Computed values

Crystal & Symmetry & Case & observed & Functional & Calculated minimum vertical gap between the valence and conduction bands [eV] \\
\hline
tetragonal cadmium telluromolybdate (CdMoTeO6) & P-421m & - & band gap 3.59 eV (tetragonal) & HSEsol & 4.52 \\
monoclinic CsBa2SnS4Cl & P21/c & on the r2SCAN+rVV10 structure & - & r2SCANh & 3.80 \\
barite (barium sulfate) & - & - & - & BLYP & 5.90 \\
double perovskite barium zinc tungstate & - & on the r2SCAN structure & - & PBE0 & 5.33 \\